First-principles data

Calculations on one impact of a neutral 5 eV F atom on bare TiN(100) (incident along the normal, aimed at a point 0.1 Å from the highest Ti atom, on a line that passes 0.10 Å from Ti 0.2 Å below the top and 0.10 Å from N 2.2 Å below the top, slab at 0 K) with r2SCAN molecular dynamics (remark: not checked against measurements; one trajectory, not a mean) yield a θ_out of reflected F w.r.t. the surface normal of 17 ° and a lab-frame scattering angle of reflected F w.r.t. its incident direction of 163 °.